Computed values

compound	case	method	remark	binding energy Eb of the zirconium 3d5/2 level with respect to the vacuum level of the surface without adsorbates (calibrated to one measured line) [eV]
pristine monoclinic ZrO₂(1̄11)	surface Zr atom (bonded to 6 O, and to Cl of the adsorbate; 1.3 Å below the adsorbate-free surface's top heavy atom; one of 4 alike) beside the adsorbed product of the step TiCl3* → TiCl2* + Cl* (earlier: TiCl4 dissociates at its bond to Cl), coverage 0.75 per nm²	HSE06 ΔSCF on r²SCAN+rVV10 geometries	its lab check passed, but had no case like this; its calibration, in a metal, may not carry over; the product may have lower forms; less sure for a transition metal in a compound	186.96